DFT results

With HSE, we obtain for Na2CuP (P63/mmc) a calculated direct band gap of 0.53 eV.

Calculations on orthorhombic Na4PdPtO4 (Pmmm) with HSE yield a calculated direct band gap of 3.20 eV.

Calculations on monoclinic CsLuCl4 (P2/c) with HSE yield a calculated direct band gap of 6.67 eV.

With HSE, we obtain for monoclinic RbSbO2 (C2/c) a calculated direct band gap of 3.14 eV.

With r2SCAN+U, we obtain for triclinic CrTh(PO4)2 (P-1) a calculated direct band gap of 2.93 eV.

With HSE, we obtain for tetragonal Sr4As2O (I4/mmm) a calculated direct band gap of 1.90 eV.

With HSE, we obtain for tetragonal Ag3VS4 (P42/n) a calculated direct band gap of 1.35 eV.

Calculations on Ag2ZrSe3 (C2/m) with HSE yield a calculated direct band gap of 1.04 eV.